Relaxed structures from a DFT study of these cases:
- an O vacancy with added S near the interface of amorphous HfO2 on amorphous In2O3
- an O vacancy near the interface of amorphous HfO2 on amorphous In2O3

They can include metastable forms and reference structures, such as a clean host or a free molecule. Learned potentials proposed many of the starting structures, and made any amorphous part.

A periodic cell (Hf40In52O157S, charge +1, net moment 1 μB), relaxed in r2SCAN:
250
Lattice="11 0 0 0 11 0 0 0 26.2338" pbc="T T T"
O 10.864 9.481 -0.001
Hf 7.718 8.122 0.223
O 9.524 7.155 0.286
O 5.817 9.453 0.27
O 10.956 4.532 0.364
Hf 5.628 5.439 0.354
In 1.8 5.63 0.486
O 3.914 6.391 0.513
O 1.01 0.821 0.597
In 9.799 0.217 0.674
O 7.687 0.883 0.754
O 2.658 3.639 1.009
O 2.739 9.639 1.138
In 4.279 8.259 1.34
In 5.687 0.325 1.406
In 0.674 2.886 1.448
O 3.725 1.24 1.596
O 6.519 7.148 1.627
O 8.65 9.374 1.647
In 10.729 8.292 1.869
O 9.828 1.959 1.974
In 7.855 2.869 2.049
O 1.484 7.135 2.031
O 5.549 4.609 2.155
In 2.064 0.134 2.468
O 6.033 2.004 2.649
In 4.143 3.057 2.664
O 0.85 4.641 2.887
O 0.192 10.105 3.056
O 8.116 4.707 3.184
In 7.527 9.249 3.35
O 5.614 10.163 3.251
O 1.238 1.885 3.355
O 4.301 7.443 3.357
In 6.264 6.091 3.503
In 10.07 5.369 3.616
In 2.351 6.39 3.722
O 9.955 7.473 3.703
In 10.15 1.435 4.045
O 8.138 2.036 4.102
O 3.396 4.505 4.107
O 7.109 7.672 4.542
O 2.647 10.538 4.527
In 6.278 0.95 4.611
O 4.231 2.011 4.627
In 1.498 3.559 4.631
In 4.255 9.029 4.825
O 10.317 3.43 4.942
O 7.948 10.511 4.929
In 0.769 9.559 5.018
O 2.264 8.001 5.178
In 8.009 3.773 5.289
O 6.217 5.156 5.473
O 1.13 5.583 5.459
In 8.914 7.57 5.636
O 9.11 5.548 5.658
O 10.619 0.416 5.786
In 4.678 3.729 5.765
In 3.141 0.881 6.136
O 5.063 10.724 6.115
O 6.55 2.515 6.198
O 1.72 2.585 6.474
O 10.485 8.794 6.482
O 4.659 7.969 6.645
In 10.652 4.713 6.828
In 8.906 10.379 6.773
In 2.386 6.704 6.87
O 3.877 5.205 7.078
O 7.874 8.445 7.264
In 5.691 6.264 7.378
O 4.106 2.381 7.461
In 0.202 1.536 7.597
O 1.834 10.941 7.634
O 9.694 3.05 7.74
In 5.742 9.476 7.819
In 5.946 1.582 7.97
O 7.357 0.043 8.107
O 1.286 5.063 8.132
In 2.748 3.658 8.405
O 9.601 5.869 8.365
O 1.633 7.699 8.475
In 0.489 9.391 8.569
O 10.028 10.952 8.55
O 6.995 5.178 8.726
O 4.679 0.016 9.01
In 8.164 7.257 9.034
O 6.025 7.744 9.006
O 1.425 2.185 9.353
In 8.903 4.041 9.461
In 0.352 6.35 9.54
In 2.685 0.437 9.618
O 10.089 8.173 9.725
O 6.41 2.383 9.819
O 3.977 4.599 9.801
In 8.471 0.246 10.038
In 5.912 4.355 10.424
O 1.361 10.069 10.43
O 9.354 2.107 10.617
O 10.569 4.722 10.62
O 6.704 10.112 10.768
O 3.694 7.868 10.871
In 5.488 0.829 11.004
In 0.4 2.815 11.15
In 5.737 8.185 11.106
O 7.864 7.476 11.162
In 3.211 5.83 11.262
O 3.541 1.241 11.378
O 7.806 4.402 11.382
O 1.21 6.824 11.495
O 2.014 4.105 11.812
O 5.618 6.036 11.751
In 9.753 8.308 11.766
In 2.103 8.766 11.856
O 9.163 10.337 11.86
O 6.952 1.2 12.399
In 8.368 2.718 12.52
In 7.652 6.048 12.73
O 0.95 1.502 12.832
In 0.32 5.397 12.846
In 3.037 2.554 13.017
O 10.286 3.623 13.028
O 4.87 3.49 13.114
O 9.614 6.797 13.24
O 5.934 8.813 13.159
O 0.281 8.987 13.158
In 7.358 10.334 13.204
In 10.499 10.931 13.367
O 3.252 9.323 13.489
S 4.026 6.164 13.63
O 9.287 1.502 14.058
O 7.375 3.451 14.296
O 1.639 3.88 14.374
O 8.901 9.394 14.543
O 3.688 1.175 14.639
O 6.787 5.983 14.581
Hf 0.17 2.574 14.657
O 0.769 6.36 14.738
Hf 4.651 8.398 14.72
Hf 5.54 4.19 14.818
In 2.306 10.596 14.802
O 6.931 0.338 15.146
Hf 10.533 7.99 15.075
O 0.487 0.487 15.219
Hf 2.4 5.438 15.588
O 1.28 8.855 15.611
Hf 8.032 2.14 15.702
O 9.761 3.529 15.764
O 6.387 8.501 15.77
O 3.674 3.876 15.961
O 3.425 7.199 16.136
O 3.93 9.826 16.069
Hf 4.985 0.708 16.194
O 9.235 6.482 16.209
O 5.975 2.586 16.312
Hf 7.198 6.807 16.462
Hf 8.111 9.989 16.454
O 9.191 0.733 16.643
O 0.988 2.399 16.649
O 5.774 5.344 16.73
O 10.045 9.189 16.836
Hf 9.431 4.719 17.313
Hf 2.31 8.513 17.305
Hf 0.142 0.759 17.441
O 1.774 5.04 17.398
O 6.301 10.719 17.479
O 8.089 3.205 17.553
O 3.703 1.162 17.657
Hf 2.645 3.078 17.685
O 7.85 8.333 17.782
O 1.548 10.372 17.849
Hf 6.302 3.991 18.049
O 0.746 7.462 18.09
O 7.709 5.614 18.275
O 4.463 3.426 18.584
O 10.657 4.453 18.802
Hf 9.966 8.589 18.813
O 8.552 10.325 18.82
O 1.533 1.627 18.995
O 10.104 1.561 19.058
O 3.218 9.006 19.122
Hf 6.617 9.657 19.113
Hf 2.964 0.11 19.38
Hf 1.255 5.817 19.387
O 5.866 7.823 19.36
O 2.17 3.866 19.641
O 3.198 6.24 19.581
O 9.092 7.19 19.92
O 4.986 10.659 19.936
Hf 0.268 2.911 20.147
O 6.176 4.462 20.12
Hf 7.174 6.399 20.234
O 10.562 9.889 20.235
Hf 8.969 0.576 20.433
Hf 4.133 3.647 20.549
Hf 4.058 7.674 20.492
O 7.231 1.779 20.606
O 0.532 7.406 20.618
O 3.72 1.673 20.777
O 7.225 10.225 21.052
O 0.324 4.89 21.189
O 1.98 10.713 21.214
O 8.466 5.113 21.301
O 9.605 2.465 21.367
Hf 5.649 0.75 21.541
O 5.497 6.653 21.502
Hf 0.874 9.074 21.724
Hf 7.479 3.472 21.845
Hf 9.933 6.505 21.842
O 1.124 2.438 21.991
O 3.221 4.692 21.998
O 7.817 7.567 22.006
O 2.809 8.053 22.03
O 5.401 2.828 22.171
O 9.349 0.092 22.379
O 10.034 8.498 22.633
O 4.278 10.918 22.746
Hf 2.485 1.034 22.828
Hf 8.065 9.532 22.884
Hf 1.345 4.413 23.018
O 6.474 4.774 23.205
O 0.69 6.444 23.187
Hf 10.241 1.751 23.309
Hf 6.475 6.798 23.381
O 6.808 0.311 23.531
O 8.23 2.791 23.557
Hf 4.462 4.372 23.636
O 6.162 8.829 23.628
O 0.822 0.571 23.831
O 3.005 2.795 23.822
O 1.176 9.02 23.815
O 9.254 6.252 23.902
O 4.555 6.417 23.944
O 10.778 3.623 23.988
Hf 2.633 7.293 23.993
O 2.502 5.203 24.525
Hf 5.029 10.284 24.546
Hf 10.479 7.85 24.685
O 8.583 8.979 24.793
O 3.13 0.397 24.878
O 3.533 8.881 24.942
O 9.355 1.107 25.051
Hf 7.417 1.74 25.109
In 9.377 4.678 25.28
O 6.895 6.546 25.409
O 4.969 3.855 25.536
O 5.466 1.106 25.588
O 1.284 7.356 25.599
Hf 1.767 10.062 25.564
In 3.511 2.217 25.882
O 7.781 3.618 26.216

A periodic cell (Hf40In52O157S), relaxed in r2SCAN:
250
Lattice="11 0 0 0 11 0 0 0 26.2338" pbc="T T T"
O 10.878 9.498 0.012
Hf 7.718 8.145 0.209
Hf 5.575 5.491 0.32
O 9.527 7.154 0.266
O 5.84 9.475 0.257
O 10.98 4.584 0.409
O 3.887 6.452 0.542
In 9.833 0.235 0.648
O 1.06 0.843 0.572
In 1.806 5.695 0.556
O 7.73 0.876 0.756
O 2.715 3.678 0.993
O 2.785 9.679 1.118
In 5.727 0.347 1.391
In 0.754 2.915 1.406
In 4.318 8.3 1.406
O 3.781 1.275 1.597
O 6.489 7.202 1.636
O 8.663 9.342 1.664
O 9.896 1.996 1.904
In 10.724 8.325 1.887
In 7.919 2.883 2.033
O 5.6 4.605 2.094
O 1.503 7.235 2.065
In 2.115 0.158 2.446
O 6.104 2.017 2.646
In 4.2 3.077 2.678
O 1.007 4.736 2.881
O 8.272 4.766 2.938
O 0.192 10.189 3.046
O 5.611 10.169 3.221
O 1.354 1.951 3.291
In 7.474 9.188 3.323
In 6.519 5.943 3.432
O 4.258 7.509 3.385
In 10.151 5.34 3.57
O 10.056 7.465 3.74
In 2.375 6.444 3.759
In 10.273 1.459 3.932
O 8.245 2.061 4.104
O 3.516 4.517 4.141
O 7.168 7.579 4.486
O 2.661 10.574 4.499
In 6.335 0.959 4.571
O 4.336 2.003 4.638
In 1.607 3.6 4.63
O 10.461 3.438 4.825
In 4.224 9.057 4.833
O 7.909 10.472 4.895
In 0.774 9.581 5.005
O 2.235 8.057 5.247
O 6.428 5.004 5.398
O 1.313 5.593 5.522
In 8.276 3.594 5.554
O 9.215 5.49 5.6
In 8.968 7.516 5.638
O 10.698 0.477 5.695
In 4.808 3.712 5.795
In 3.205 0.867 6.13
O 5.089 10.677 6.141
O 6.684 2.376 6.238
O 1.834 2.589 6.453
O 10.362 8.903 6.451
O 4.603 7.919 6.63
In 8.967 10.535 6.65
In 10.785 4.901 6.88
In 2.628 6.742 6.949
In 6.013 6.346 7.131
O 7.583 7.92 7.144
O 4.159 5.206 7.166
O 4.216 2.323 7.442
In 0.305 1.591 7.517
O 9.652 3.127 7.461
O 1.877 10.915 7.605
In 6.008 1.382 7.922
In 5.705 9.349 7.862
O 1.523 5.053 8.114
O 7.399 10.762 8.066
O 9.961 6.359 8.192
O 10.094 0.11 8.388
In 2.887 3.583 8.427
O 1.624 7.719 8.474
In 0.417 9.371 8.541
O 7.3 5.132 8.561
O 4.701 10.954 9.016
In 8.233 7.2 9.057
O 5.983 7.655 9.069
O 1.464 2.157 9.332
In 8.809 3.605 9.378
In 2.674 0.374 9.62
In 0.548 6.195 9.559
O 6.622 2.349 9.657
O 9.649 8.799 9.668
O 4.069 4.216 9.972
In 8.635 10.804 9.995
In 6.081 4.41 10.14
O 10.529 4.453 10.156
O 1.366 9.983 10.42
O 9.366 1.845 10.612
O 6.694 10.024 10.807
In 5.558 0.824 10.922
O 3.595 7.562 10.995
In 0.368 2.803 11.123
In 5.705 8.045 11.132
O 7.96 7.345 11.169
O 3.584 1.215 11.332
O 7.868 4.268 11.304
O 0.648 7.002 11.468
In 3.611 5.484 11.551
O 5.753 5.915 11.566
O 1.877 4.269 11.796
In 9.798 8.219 11.776
In 2.063 8.635 11.863
O 9.098 10.253 12.006
O 6.808 1.174 12.486
In 8.32 2.599 12.454
In 7.677 5.897 12.7
O 0.948 1.529 12.827
O 10.254 3.644 12.922
In 2.98 2.445 12.996
In 0.329 5.423 12.981
O 4.657 3.588 13.113
O 5.846 8.744 13.167
O 0.262 9.002 13.244
In 7.267 10.266 13.2
O 9.563 6.77 13.358
In 10.45 10.924 13.411
O 3.192 9.324 13.474
S 3.877 6.214 13.846
O 9.26 1.537 14.048
O 7.267 3.44 14.207
O 1.545 3.953 14.393
O 3.617 1.165 14.64
O 6.797 5.962 14.569
O 8.819 9.383 14.615
Hf 0.109 2.618 14.654
Hf 5.452 4.238 14.794
O 0.711 6.397 14.848
Hf 4.561 8.408 14.76
In 2.238 10.569 14.804
Hf 10.471 8.019 15.115
O 6.878 0.36 15.154
O 0.449 0.53 15.219
Hf 7.957 2.188 15.658
O 9.685 3.604 15.711
Hf 2.352 5.498 15.666
O 1.234 8.874 15.671
O 6.307 8.505 15.785
O 3.582 3.882 16.001
O 3.869 9.866 16.081
Hf 4.924 0.729 16.195
O 5.909 2.626 16.288
O 9.212 6.532 16.271
O 3.376 7.241 16.341
Hf 7.153 6.825 16.425
Hf 8.056 10.043 16.468
O 9.127 0.796 16.627
O 0.898 2.439 16.662
O 5.712 5.374 16.706
O 10.024 9.299 16.874
Hf 9.39 4.745 17.319
Hf 0.079 0.77 17.438
Hf 2.236 8.536 17.381
O 8.03 3.241 17.517
O 1.712 5.057 17.484
O 6.234 10.738 17.482
O 3.66 1.195 17.67
Hf 2.58 3.102 17.699
O 7.811 8.363 17.782
O 1.516 10.424 17.882
Hf 6.239 4.021 18.024
O 0.666 7.489 18.149
O 7.649 5.635 18.259
O 4.407 3.46 18.593
O 10.589 4.463 18.837
Hf 9.892 8.615 18.803
O 8.488 10.368 18.822
O 1.483 1.656 19.006
O 10.059 1.574 19.06
Hf 6.565 9.684 19.117
O 3.159 9.033 19.197
Hf 2.919 0.145 19.392
Hf 1.21 5.824 19.428
O 5.831 7.846 19.389
O 3.16 6.242 19.627
O 2.125 3.876 19.689
O 9.078 7.175 19.912
O 4.952 10.709 19.928
O 6.143 4.482 20.108
Hf 0.227 2.926 20.159
Hf 7.149 6.411 20.22
O 10.51 9.886 20.238
Hf 8.932 0.593 20.436
Hf 4.031 7.676 20.522
O 7.2 1.795 20.601
Hf 4.09 3.678 20.555
O 0.527 7.403 20.686
O 3.673 1.703 20.802
O 7.187 10.24 21.059
O 0.285 4.901 21.226
O 1.936 10.744 21.228
O 8.428 5.135 21.31
O 9.573 2.483 21.364
Hf 5.62 0.773 21.54
O 5.486 6.654 21.529
Hf 0.848 9.095 21.733
Hf 7.453 3.484 21.839
Hf 9.904 6.522 21.854
O 1.081 2.455 22.022
O 3.193 4.724 22.019
O 7.806 7.598 21.991
O 2.796 8.061 22.063
O 5.374 2.851 22.167
O 9.338 0.108 22.376
O 10.019 8.518 22.646
O 4.262 10.918 22.74
Hf 2.473 1.054 22.835
Hf 8.049 9.551 22.885
Hf 1.319 4.432 23.054
O 6.47 4.771 23.22
O 0.642 6.445 23.248
Hf 10.235 1.773 23.298
Hf 6.508 6.791 23.383
O 6.791 0.308 23.522
O 8.211 2.757 23.52
Hf 4.451 4.391 23.635
O 6.169 8.819 23.651
O 0.819 0.582 23.843
O 2.992 2.816 23.831
O 1.165 9.031 23.82
O 9.194 6.279 23.897
O 10.749 3.641 24.029
O 4.582 6.422 24.003
Hf 2.639 7.305 24.017
O 2.501 5.225 24.54
Hf 5.039 10.297 24.54
Hf 10.482 7.866 24.687
O 8.59 9.011 24.8
O 3.147 0.419 24.875
O 3.536 8.904 24.924
O 9.364 1.102 25.032
Hf 7.441 1.756 25.106
In 9.39 4.749 25.331
O 6.911 6.547 25.427
O 4.981 3.874 25.528
O 5.49 1.124 25.586
O 1.293 7.391 25.616
Hf 1.784 10.08 25.557
In 3.541 2.233 25.881
O 7.837 3.587 26.177

A periodic cell (Hf40In52O157S, charge +2), relaxed in r2SCAN:
250
Lattice="11 0 0 0 11 0 0 0 26.2338" pbc="T T T"
Hf 7.728 8.11 0.243
O 9.536 7.159 0.302
O 5.805 9.437 0.288
O 10.95 4.524 0.365
Hf 5.654 5.421 0.358
In 1.803 5.61 0.495
O 3.928 6.357 0.502
O 1.008 0.829 0.585
In 9.795 0.209 0.686
O 7.685 0.873 0.755
O 2.66 3.627 1.008
O 2.718 9.657 1.127
In 4.22 8.244 1.286
In 5.685 0.315 1.412
In 0.67 2.881 1.443
O 3.73 1.237 1.597
O 6.547 7.107 1.606
O 8.655 9.378 1.654
In 10.758 8.295 1.863
O 9.827 1.955 1.975
In 7.858 2.877 2.049
O 1.53 7.154 2.012
O 5.566 4.598 2.159
In 2.063 0.15 2.461
O 6.038 2.002 2.641
In 4.149 3.063 2.659
O 0.868 4.657 2.868
O 0.201 10.114 3.05
O 8.136 4.723 3.169
O 4.317 7.468 3.319
O 5.628 10.193 3.286
O 1.238 1.896 3.354
In 7.545 9.29 3.364
In 6.276 6.116 3.478
In 10.088 5.375 3.602
In 2.369 6.405 3.713
O 10.018 7.479 3.705
In 10.152 1.447 4.049
O 8.145 2.062 4.099
O 3.402 4.527 4.1
O 7.153 7.683 4.52
O 2.662 10.561 4.525
In 6.288 0.989 4.606
O 4.232 2.045 4.621
In 1.508 3.575 4.616
In 4.264 9.068 4.772
O 10.331 3.444 4.938
O 7.971 10.552 4.936
In 0.787 9.567 5.006
O 2.282 8.013 5.163
In 8.013 3.809 5.265
O 6.218 5.188 5.426
O 1.133 5.595 5.45
In 8.962 7.586 5.612
O 9.121 5.563 5.656
O 10.641 0.428 5.785
In 4.68 3.768 5.757
In 3.153 0.91 6.13
O 5.09 10.809 6.137
O 6.56 2.565 6.18
O 1.728 2.615 6.474
O 10.522 8.808 6.487
O 4.695 8.05 6.58
In 10.657 4.719 6.82
In 8.932 10.384 6.772
In 2.373 6.717 6.856
O 3.907 5.266 7.072
O 7.903 8.456 7.228
In 5.734 6.356 7.255
O 4.123 2.412 7.443
In 0.218 1.547 7.588
O 1.865 10.971 7.649
O 9.717 3.06 7.758
In 5.745 9.53 7.782
In 5.97 1.612 7.933
O 7.374 0.054 8.123
O 1.291 5.088 8.126
In 2.733 3.663 8.362
O 9.621 5.878 8.372
O 1.659 7.717 8.48
O 10.052 10.963 8.546
O 7.039 5.255 8.582
In 0.529 9.417 8.573
O 6.032 7.81 8.949
O 4.696 0.075 9.039
In 8.177 7.284 8.998
O 1.419 2.201 9.353
In 8.925 4.05 9.467
In 0.348 6.377 9.527
In 2.703 0.493 9.64
O 10.109 8.209 9.728
O 6.463 2.461 9.76
O 3.952 4.51 9.8
In 8.508 0.252 10.018
In 5.961 4.488 10.23
O 1.382 10.124 10.446
O 9.339 2.12 10.636
O 10.574 4.741 10.636
O 3.672 7.933 10.816
In 5.522 0.92 10.948
O 6.704 10.171 10.85
In 5.722 8.21 11.04
In 0.389 2.811 11.147
In 3.231 5.886 11.124
O 7.854 7.514 11.113
O 3.587 1.371 11.401
O 7.788 4.438 11.381
O 5.597 6.081 11.538
O 1.217 6.824 11.475
O 1.989 4.106 11.818
In 9.696 8.318 11.765
In 2.074 8.763 11.836
O 9.143 10.37 11.869
O 6.835 1.308 12.486
In 8.341 2.762 12.525
In 7.465 6.119 12.708
O 0.921 1.484 12.826
In 0.236 5.415 12.779
In 2.939 2.577 13.031
O 10.278 3.612 13.046
O 0.256 8.966 13.146
O 9.507 6.795 13.238
O 5.983 8.711 13.155
In 7.302 10.368 13.158
O 4.519 4.298 13.318
In 10.471 10.913 13.395
O 3.259 9.102 13.519
S 3.778 5.811 13.574
O 9.249 1.507 14.056
O 7.244 3.457 14.325
O 1.643 3.795 14.42
O 8.901 9.42 14.53
O 3.73 1.191 14.563
O 6.543 6.085 14.627
Hf 0.141 2.54 14.671
O 0.695 6.317 14.717
Hf 4.74 8.226 14.716
In 2.36 10.527 14.745
O 6.93 0.325 15.147
Hf 5.552 4.224 15.123
Hf 10.505 7.991 15.055
O 0.541 0.459 15.203
Hf 2.278 5.402 15.614
O 1.274 8.824 15.596
Hf 8.031 2.117 15.709
O 9.722 3.518 15.752
O 6.421 8.501 15.808
O 3.667 3.885 16.023
O 4.005 9.773 15.972
O 3.399 7.134 16.083
Hf 4.995 0.643 16.188
O 9.178 6.436 16.204
O 5.989 2.548 16.401
Hf 8.116 9.97 16.454
O 9.209 0.716 16.623
Hf 7.214 6.806 16.558
O 0.963 2.387 16.674
O 10.03 9.132 16.825
O 5.83 5.275 16.863
Hf 9.439 4.681 17.34
Hf 2.297 8.47 17.291
O 1.732 4.984 17.448
Hf 0.156 0.733 17.453
O 6.309 10.706 17.487
O 3.692 1.113 17.627
O 8.13 3.144 17.595
Hf 2.645 3.041 17.726
O 7.862 8.311 17.809
O 1.545 10.325 17.847
O 0.752 7.424 18.077
Hf 6.375 3.899 18.202
O 7.748 5.563 18.341
O 4.486 3.375 18.616
O 10.647 4.423 18.835
Hf 9.987 8.569 18.837
O 8.562 10.311 18.811
O 1.547 1.59 19.001
O 10.118 1.532 19.064
O 3.243 8.978 19.081
Hf 6.625 9.639 19.127
O 5.879 7.795 19.347
Hf 2.972 0.068 19.387
Hf 1.261 5.783 19.41
O 3.198 6.222 19.578
O 2.18 3.827 19.668
O 9.081 7.206 19.947
O 4.991 10.627 19.949
Hf 0.269 2.88 20.166
O 6.174 4.444 20.191
O 10.567 9.882 20.243
Hf 7.179 6.399 20.287
Hf 8.972 0.556 20.438
Hf 4.058 7.661 20.485
O 7.224 1.778 20.585
Hf 4.129 3.603 20.583
O 0.521 7.398 20.597
O 3.719 1.635 20.797
O 7.24 10.209 21.052
O 0.335 4.867 21.199
O 1.988 10.681 21.208
O 8.483 5.091 21.311
O 9.603 2.44 21.375
O 5.492 6.67 21.51
Hf 5.663 0.725 21.564
Hf 0.879 9.052 21.734
Hf 7.487 3.456 21.87
Hf 9.944 6.483 21.859
O 1.127 2.409 21.997
O 3.231 4.681 22.005
O 7.819 7.541 22.034
O 2.807 8.037 22.02
O 5.406 2.792 22.198
O 9.353 0.074 22.384
O 10.037 8.48 22.638
O 4.28 10.884 22.747
Hf 2.498 1.013 22.829
Hf 8.075 9.516 22.9
Hf 1.356 4.389 23.029
O 6.469 4.773 23.195
O 0.715 6.432 23.169
Hf 10.248 1.727 23.322
Hf 6.457 6.799 23.405
O 6.81 0.308 23.519
O 8.244 2.795 23.58
O 6.164 8.828 23.633
Hf 4.464 4.359 23.651
O 0.831 0.544 23.835
O 3.002 2.782 23.818
O 1.181 9.002 23.819
O 9.289 6.23 23.913
O 4.547 6.407 23.949
O 10.792 3.597 23.995
Hf 2.626 7.276 23.996
O 2.507 5.185 24.531
Hf 5.026 10.269 24.558
Hf 10.48 7.837 24.699
O 8.585 8.963 24.798
O 3.138 0.393 24.87
O 3.528 8.867 24.961
O 9.353 1.086 25.053
Hf 7.415 1.729 25.12
In 9.378 4.645 25.274
O 6.913 6.534 25.403
O 4.981 3.833 25.538
O 5.469 1.087 25.589
O 1.278 7.325 25.598
Hf 1.754 10.078 25.552
In 3.513 2.208 25.885
O 7.772 3.612 26.218
O 10.866 9.479 26.23

A periodic cell (Hf40In52O157S), relaxed in r2SCAN:
250
Lattice="11 0 0 0 11 0 0 0 26.2338" pbc="T T T"
O 10.859 9.483 0
Hf 7.718 8.12 0.222
Hf 5.638 5.431 0.343
O 9.524 7.153 0.284
O 5.812 9.448 0.277
O 10.946 4.536 0.372
In 1.8 5.625 0.488
O 3.919 6.377 0.511
O 1.008 0.825 0.594
In 9.794 0.216 0.675
O 7.684 0.882 0.755
O 2.658 3.633 1.007
O 2.73 9.647 1.132
In 4.257 8.254 1.315
In 5.687 0.322 1.409
In 0.672 2.886 1.446
O 3.728 1.24 1.599
O 6.533 7.13 1.613
O 8.653 9.374 1.645
In 10.744 8.292 1.863
O 9.827 1.956 1.975
In 7.857 2.876 2.049
O 1.506 7.141 2.025
O 5.564 4.601 2.145
In 2.065 0.139 2.464
O 6.04 2.002 2.647
In 4.153 3.061 2.662
O 0.872 4.641 2.874
O 0.205 10.099 3.057
O 8.136 4.714 3.172
O 4.316 7.458 3.336
O 5.63 10.175 3.262
O 1.239 1.887 3.35
In 7.544 9.266 3.356
In 6.287 6.096 3.482
In 10.091 5.359 3.609
In 2.37 6.399 3.719
O 9.98 7.461 3.687
In 10.154 1.441 4.051
O 8.146 2.054 4.102
O 3.41 4.516 4.101
O 7.14 7.672 4.526
O 2.667 10.552 4.52
In 6.291 0.966 4.613
O 4.239 2.029 4.622
In 1.516 3.561 4.625
In 4.273 9.049 4.804
O 10.334 3.44 4.924
O 7.975 10.53 4.927
In 0.799 9.573 5.024
O 2.289 8.007 5.171
In 8.023 3.787 5.295
O 6.233 5.16 5.431
O 1.147 5.589 5.442
In 8.954 7.572 5.616
O 9.131 5.55 5.658
O 10.636 0.418 5.783
In 4.69 3.745 5.767
In 3.158 0.893 6.14
O 5.085 10.757 6.114
O 6.563 2.53 6.192
O 1.73 2.579 6.462
O 10.518 8.794 6.471
O 4.698 8.006 6.608
In 10.681 4.72 6.826
In 8.928 10.371 6.778
In 2.412 6.699 6.863
O 3.926 5.233 7.076
O 7.92 8.433 7.243
In 5.744 6.31 7.314
O 4.122 2.399 7.448
In 0.225 1.525 7.604
O 1.852 10.933 7.626
O 9.725 3.044 7.716
In 5.752 9.494 7.822
In 5.959 1.578 7.954
O 7.372 0.034 8.103
O 1.331 5.064 8.105
In 2.771 3.654 8.432
O 9.675 5.862 8.38
O 1.676 7.705 8.46
O 7.069 5.195 8.591
In 0.51 9.381 8.572
O 10.043 10.943 8.551
O 4.688 0.034 8.993
In 8.213 7.246 9.017
O 6.063 7.757 8.964
O 1.447 2.168 9.352
In 8.996 4.025 9.461
In 2.698 0.416 9.628
In 0.442 6.34 9.564
O 10.147 8.153 9.718
O 6.45 2.382 9.788
O 3.994 4.541 9.824
In 8.472 0.247 10.055
In 5.997 4.403 10.272
O 1.384 10.044 10.434
O 9.4 2.088 10.614
O 10.656 4.691 10.603
O 6.681 10.117 10.772
O 3.71 7.84 10.875
In 5.497 0.867 11.003
O 7.915 7.518 11.126
In 5.753 8.154 11.078
In 0.442 2.794 11.173
O 7.878 4.397 11.318
O 3.543 1.212 11.39
In 3.396 5.775 11.381
O 5.706 6.021 11.547
O 1.244 6.801 11.525
O 2.055 4.077 11.84
In 9.795 8.292 11.759
In 2.126 8.727 11.863
O 9.166 10.316 11.857
O 7.001 1.192 12.363
In 8.381 2.739 12.51
In 7.612 6.058 12.66
O 0.948 1.481 12.858
In 0.357 5.389 12.866
In 3.029 2.533 13.037
O 10.299 3.622 13.023
O 4.864 3.431 13.137
O 9.607 6.783 13.229
O 5.909 8.774 13.159
O 0.283 8.99 13.177
In 7.326 10.304 13.176
In 10.467 10.924 13.386
O 3.241 9.326 13.501
S 3.901 6.152 13.763
O 9.274 1.515 14.06
O 7.356 3.464 14.278
O 1.602 3.9 14.405
O 8.869 9.401 14.537
O 6.799 5.994 14.552
O 3.639 1.168 14.655
Hf 0.152 2.579 14.668
Hf 4.606 8.369 14.729
Hf 5.505 4.222 14.784
O 0.708 6.347 14.795
In 2.27 10.577 14.812
O 6.897 0.343 15.128
Hf 10.509 7.983 15.072
O 0.458 0.484 15.24
Hf 2.369 5.475 15.616
O 1.255 8.841 15.631
Hf 7.996 2.153 15.683
O 9.736 3.537 15.767
O 6.357 8.501 15.771
O 3.631 3.883 15.997
O 3.902 9.831 16.075
Hf 4.951 0.711 16.188
O 9.22 6.493 16.227
O 5.944 2.596 16.301
O 3.407 7.215 16.291
Hf 7.178 6.808 16.429
Hf 8.076 9.998 16.436
O 9.149 0.741 16.642
O 0.955 2.404 16.668
O 5.753 5.359 16.713
O 10.016 9.208 16.831
Hf 9.411 4.723 17.317
Hf 2.274 8.515 17.34
Hf 0.107 0.76 17.442
O 8.058 3.215 17.545
O 1.741 5.044 17.454
O 6.278 10.724 17.471
O 3.68 1.167 17.666
Hf 2.618 3.099 17.682
O 7.825 8.34 17.783
O 1.521 10.392 17.864
Hf 6.267 3.999 18.025
O 0.701 7.471 18.127
O 7.679 5.619 18.267
O 4.438 3.427 18.596
O 10.617 4.448 18.828
Hf 9.919 8.592 18.793
O 8.522 10.334 18.828
O 1.501 1.631 19.014
O 10.072 1.562 19.066
Hf 6.592 9.667 19.107
O 3.178 9.013 19.167
Hf 2.935 0.125 19.376
Hf 1.234 5.808 19.401
O 5.846 7.834 19.38
O 3.182 6.223 19.618
O 2.147 3.86 19.673
O 9.089 7.173 19.916
O 4.968 10.685 19.922
O 6.162 4.461 20.114
Hf 0.244 2.909 20.154
Hf 7.161 6.395 20.216
O 10.536 9.873 20.233
Hf 8.947 0.574 20.438
Hf 4.042 7.668 20.504
O 7.214 1.779 20.614
Hf 4.109 3.66 20.552
O 0.535 7.387 20.661
O 3.694 1.682 20.795
O 7.197 10.228 21.059
O 0.299 4.883 21.214
O 1.955 10.721 21.226
O 8.442 5.119 21.31
O 9.583 2.465 21.377
Hf 5.623 0.758 21.531
O 5.489 6.637 21.506
Hf 0.857 9.074 21.72
Hf 7.463 3.473 21.845
Hf 9.92 6.504 21.843
O 1.095 2.433 22.011
O 3.201 4.697 22.017
O 7.806 7.578 21.999
O 2.806 8.055 22.049
O 5.384 2.834 22.173
O 9.339 0.089 22.383
O 10.024 8.497 22.639
O 4.27 10.912 22.747
Hf 2.472 1.032 22.829
Hf 8.052 9.53 22.884
Hf 1.328 4.41 23.032
O 6.465 4.766 23.221
O 0.67 6.436 23.218
Hf 10.232 1.751 23.309
Hf 6.474 6.792 23.37
O 6.801 0.305 23.546
O 8.216 2.786 23.557
Hf 4.452 4.37 23.639
O 6.153 8.822 23.635
O 0.814 0.567 23.846
O 2.992 2.793 23.829
O 1.167 9.016 23.817
O 9.233 6.252 23.9
O 10.763 3.618 24.007
O 4.551 6.414 23.952
Hf 2.628 7.29 23.999
O 2.494 5.201 24.539
Hf 5.025 10.283 24.545
Hf 10.475 7.844 24.683
O 8.58 8.979 24.793
O 3.127 0.394 24.876
O 3.528 8.877 24.953
O 9.348 1.108 25.055
Hf 7.41 1.736 25.108
In 9.367 4.684 25.285
O 6.897 6.547 25.401
O 4.965 3.845 25.536
O 5.46 1.102 25.595
O 1.28 7.361 25.609
Hf 1.756 10.066 25.555
In 3.507 2.212 25.883
O 7.77 3.625 26.217
